{"formula": "WSSe", "sg": "P-3m1", "case": "under +4.5% shear between [1-100] and [11-20]", "xc": "PBE+D3(BJ)", "lowest optical phonon at the zone centre (negative if imaginary) [cm⁻¹]": 26.72, "mean electronic relative permittivity": 12.46, "long-wavelength refractive index (mean over directions)": 3.529}
{"formula": "TiO2", "sg": "Fd-3m", "xc": "HSE06 hybrid DFT", "theoretical band gap [eV]": 4.8, "experiment": "TiO2 (TiO2(B)): band gap = 3.0 eV (n-type)"}
{"formula": "CdTeMoO6", "case": "isolated sheet, +1.5% in-plane biaxial strain", "xc": "DFT-LDA", "ionization potential [eV]": 8.2}
{"formula": "Ba4La2Fe6O13", "sg": "Fmmm", "xc": "r2SCAN meta-GGA", "largest spin moment on one atom [μB]": 3.460}
{"formula": "PtTi2", "sg": "Immm", "xc": "PET-MAD-S 1.6 (machine-learned potential)", "highest zone-centre vibration of the computed cell [cm⁻¹]": 305.7}
{"formula": "Al3Ge2", "sg": "P4/mbm", "xc": "PET-OMat-S (machine-learned potential)", "formation energy [eV per atom]": 0.2}
{"formula": "TiCoSi4", "sg": "Amm2", "xc": "DFT-LDA", "density of states within about 0.2 eV of the Fermi level [states/eV per atom]": 0.561}
{"formula": "Ba3Sn2", "sg": "P43212", "case": "uniaxial [001] strain of +1%, laterally clamped", "xc": "PET-MAD-S 1.6 (machine-learned potential)", "energy relative to the unstrained cell [meV/atom]": 0.711, "uniaxial stress, positive in tension [GPa]": 0.569}
{"formula": "ordered ZnS0.5Se0.5", "sg": "P-4m2", "xc": "DFT (PBEsol)", "elastic Debye temperature [K]": 307.0}
{"formula": "TaMo", "sg": "Cmmm", "xc": "r2SCAN meta-GGA", "volume [Å³ per atom]": 17}
{"formula": "GaSbTe3", "sg": "Cc", "xc": "DFT (PBE)", "formation energy [eV per atom]": -0.2}
{"formula": "Hf3Zr2N5", "sg": "C2/m", "xc": "DFT (PBE)", "formation energy [eV per atom]": -1.8}
{"formula": "PdP6H12O4", "sg": "C2/m", "xc": "DFT-LDA", "density of states within about 0.4 eV of the Fermi level [states/eV per atom]": 0.137}
{"formula": "Hf2ZrS6", "sg": "C2/m", "case": "+1.5% biaxial strain in the (001) plane", "xc": "DFT-LDA", "theoretical band gap [eV]": 0.7}
{"formula": "Zn2GaIn3O8", "sg": "R-3m", "xc": "DFT (PBEsol)", "volume [Å³ per atom]": 12}
{"formula": "Al4TiC4", "sg": "P-3m1", "xc": "DFT (PBE)", "volume [Å³ per atom]": 11}